Crystal, Case, Method, Remark, Average interatomic distance from N to its 3 cation neighbours inside the film [Å], Mean Bader charge of N bound to 3 cations inside the film [e]
a free-standing (100) film of 6 cation layers cut from rutile (P42/mnm) SnO2, "2×1 cell, with 1 × (3 O replaced by 2 N) on each face per 30 Å² cell", r2SCAN+rVV10, not checked against measurements, 2.01, -1.56